Calculated properties

Formula & Space group & Case & Functional & Total spin moment ms of the cell [Bohr magnetons] & max. atomic spin moment ms [Bohr magnetons] \\
\hline
CrF3 (chromium fluoride) & #167 & Mn_Cr, 1/8 substitution & r2SCAN & 25 & 3.781 \\